First-principles data

K2Ca2BiAs (P4mm) ((001)-plane biaxial strain: -0.75%) was studied in r2SCAN, where its strain perpendicular to the (001) plane equals 0.617 %.

Within r2SCAN, CaSnS2 (P4/mmm) ((001)-plane biaxial strain: +3%) is found to have a strain perpendicular to the (001) plane of -0.871 %.

Within r2SCAN, chalcopyrite ZnGeP2 (I-42d) (-1.5% biaxial strain in the (001) plane) is found to have a strain perpendicular to the (001) plane of 1.306 %.

Pt3Pd (I4/mmm) ((001)-plane biaxial strain: +3%) was studied in r2SCAN, where its strain perpendicular to the (001) plane equals -4.571 %.

Within r2SCAN, CaWO4 (I41/a) (+0.75% biaxial strain in the (001) plane) is found to have a strain perpendicular to the (001) plane of -0.523 %.

In2GeTe (I-42d) ((001)-plane biaxial strain: +1.6%) was studied in r2SCAN, where its strain perpendicular to the (001) plane equals -1.705 %.

Within r2SCAN, LaSbS2F2 (Pmn21) ((001)-plane biaxial strain: +2.25%) is found to have a strain perpendicular to the (001) plane of -2.872 %.

Within r2SCAN, SrTiPt2Ga (I-4m2) ((001)-plane biaxial strain: -1%) is found to have a strain perpendicular to the (001) plane of 1.068 %.